Simulation summary

SiO2 on the polar faces of GaN, Si atom (bonded to 3 O at 1.62 to 1.65 Å and 1 Si at 2.36 Å; 1.2 Å from the defect's centre; 5.0 Å into the amorphous SiO2 from the interface at the N face (000-1) of GaN) at an O vacancy (charge 0; 4.1 Å into the amorphous SiO2 from the interface at the N face (000-1) of GaN) in a stack by PBEsol ΔSCF on HSE06 geometries (remark: atoms' shifts narrowly missed their lab check; one small model of the interface; the frozen core made Si's shifts 12% too large in test molecules) => Si 2p binding energy shift with respect to the same atom without the defect -0.69 eV, Si 2p ΔBE, initial-state part (with defect minus without, same atom) -0.26 eV, final-state component of the Si 2p CLS vs. the same atom in the defect-free cell -0.43 eV